Calculated properties

We ran PBEsol on cubic boron arsenate (BAsO<sub>4</sub>) (space group F-43m, no. 216) and found that its heat of formation is -1.5 eV per atom.